Simulation summary

compound & system & functional & remark & quadrupole coupling C_Q of ⁶⁷Zn [MHz] & field-gradient asymmetry η \\
\hline
a-InGaZnO$_4$ (cooling rate 270 K/ps) & Zn atom (bonded to 4 O; 2.84 Å from the defect) at interstitial H (charge +1; as a hydroxyl; nearest metals Zn at 2.6 Å, Ga at 2.7 Å, In at 2.7 Å, Zn at 2.7 Å and Zn at 2.8 Å) & r2SCAN & such values missed their lab check; a learned potential made the glass & 21.5 & 0.56 \\